Computed values

| formula | space group | system | functional | workfunction [eV] |
|---|---|---|---|---|
| monoclinic Ti₃Zr₂C₂N₃(100) surface | C2/m, #12 | t_film = 9.0 Å | DFT-PBEsol | 3.89 |